{"compound": "trigonal Al2Ga2N3As", "space_group": "#156", "system": "-2.4% uniaxial strain along [0001]", "method": "LDA", "density of states within about 0.2 eV of the Fermi energy [states/eV per atom]": 0.089}
{"compound": "monoclinic Rh3ReAs4", "space_group": "#6", "system": "+2% biaxial strain in the (001) plane, other dimensions held", "method": "MS-B86bl", "density of states within about 0.2 eV of the Fermi energy [states/eV per atom]": 0.548}